Calculated properties

## bare silicon (100) with p(2×2) dimer buckling, one impact of a neutral 25 eV Ar atom, incident at 55° from the normal, on a line that passes 0.80 Å from Si at the top and 1.31 Å from Si 1.4 Å below the top, slab at 0 K
DFT (r2SCAN) results
remark: not checked against measurements; not converged with the k-mesh; one trajectory, not a mean
ΔE from the pre-impact slab and free projectile to the relaxed slab and everything that left it, at rest: 3.30 eV

## β-Si3N4(0001) with 6.0 NH2 and 6.0 NH per nm², after 6.0 exchanges per nm² of NH2 for Cl, one impact of a neutral 25 eV Ar atom, incident along the normal, on a line that passes 0.08 Å from H 0.7 Å above the top and 0.49 Å from N 0.1 Å below the top, slab at 0 K
PBEsol on r²SCAN geometries results
remark: not checked against measurements; one trajectory, not a mean
ΔE from the pre-impact slab and free projectile to the relaxed slab and everything that left it, at rest: 1.84 eV

## clean amorphous InGaZnO4 surface, one impact of a neutral 25 eV Ar atom, incident along the normal, on a line that passes 1.57 Å from Ga 1.9 Å below the top and 1.76 Å from O 2.2 Å below the top, slab at 0 K
r²SCAN+rVV10 on r²SCAN geometries results
remark: not checked against measurements; one trajectory, not a mean; a learned potential made the glass
lasting energy change of the relaxed slab holding the Ar and whatever left it, at rest, relative to the untouched slab and the free projectile: 1.69 eV